## bare TiN(100) versus amorphous SiO2 with 4.1 OH per nm², initial uptake of (benzene)(1,3-cyclohexadiene)ruthenium after the inhibitor aniline (100 Pa; a full layer wherever it stays), precursor at 10 Pa
transition-state theory on rev-vdW-DF2//r²SCAN+rVV10 (no better than guessing on published processes) results
remark: this method missed its lab check on sticking probabilities; first steps on ideal surfaces, not a film's selectivity; one patch of a glass that a learned potential made; the limits are for a further step that takes 1 s or no time; the slab has a lower form; this approach missed its lab check on selectivity; uptake on SiO2 may be too low; uptake on TiN(100) may be too low
lower limit of log10 of the uptake rate on TiN(100) over that on SiO$_{2}$ at 150 °C: -63.9
lower limit of log10 of the uptake rate on TiN(100) over that on SiO$_{2}$ at 250 °C: -51.6
lower limit of log10 of the uptake rate on TiN(100) over that on SiO$_{2}$ at 350 °C: -43.2
upper limit of lg(R_TiN(100)/R_SiO$_{2}$) at T = 150 °C: -60.6
upper limit of lg(R_TiN(100)/R_SiO$_{2}$) at T = 250 °C: -46.3
upper limit of lg(R_TiN(100)/R_SiO$_{2}$) at T = 350 °C: -36.5